Calculated properties

HISS run on interstitial H in amorphous In-Nb oxide (In:Nb = 5:1), mean over sites (remark: a learned potential made the glass; leaves out levels buried in the valence band, so may be too shallow) finished: occupied Kohn–Sham level of H with respect to the conduction-band bottom at charge -1 = -3.18 eV
HISS run on interstitial hydrogen in amorphous indium magnesium oxide (In:Mg = 5:1), avg. over sites (remark: a learned potential made the glass; leaves out levels buried in the valence band, so may be too shallow) finished: occupied Kohn–Sham level of H with respect to the conduction-band bottom at charge -1 = -2.41 eV